DFT results

When 4H-SiC [P63mc] (started as P63mc (form 1)) is calculated with GGA-PBEsol (remark: doubtful: it includes the strain energy of another functional's geometry), the relative energy vs. the R3m polymorph is -0.20 meV/atom.